Calculated properties

r2SCAN meta-GGA run on InRhSrZn(11-20) surface [R3m, no. 160], slab thickness = 6.6 Å finished: work function = 3.40 eV
r²SCAN+D3(BJ) run on Cl4KMgRb [I4mm, no. 107], Mg-site Sb (SbMg), 1-in-5 replacement finished: theoretical widest gap near the Fermi level = 1.934 eV, theoretical gap between filled and empty levels = 1.402 eV
GGA-PBEsol run on CdSe7Zn6 [R3m, no. 160], neutral Zn vacancy defect (VZn) (site 5 of 6), 42 atoms/cell finished: theoretical widest gap near the Fermi level = 0.783 eV, theoretical gap between filled and empty levels = 0.000 eV
DFT-LDA run on Ga3In3SeTe5 [Cm, no. 8], sheet, 1 layer thick (remark: doubtful: it includes the strain energy of another functional's geometry) finished: formation energy = -0.27 eV per atom
HSE06 hybrid DFT run on Ag4AuSn [Pm, no. 6] finished: theoretical band gap = 0.00 eV
BLYP run on TiAuZn2 [Fm-3m], neutral Zn vacancy, 32-atom cell finished: density of states within about 0.4 eV of the Fermi level = 0.752 states/eV per atom
GAM run on BaZn2O3 [Immm] finished: mean electronic relative permittivity = 4.524, long-wavelength refractive index (mean over directions) = 2.127
r2SCAN meta-GGA run on ordered Hg0.5Zn0.5S(010) surface [Cm, no. 8], slab thickness = 9.8 Å finished: electron affinity = 4.44 eV